Formula	Symmetry	Theory	Remark	Result
Sr3SbP	P21/c, monoclinic	HSE06	-	theoretical smallest direct gap 1.29 eV; theoretical Eg^SOC 1.28 eV
ordered In0.75Al0.25Sb	P-43m, cubic	HSE06	-	theoretical smallest direct gap 0.84 eV
Ga2MnF6	Pnma, orthorhombic	HSE06	-	theoretical smallest direct gap 5.18 eV; theoretical Eg^SOC 5.18 eV
HoO2H2Br	P21/m, monoclinic	HSE06+D3	4f levels left out	theoretical smallest direct gap 5.19 eV; theoretical Eg^SOC 5.05 eV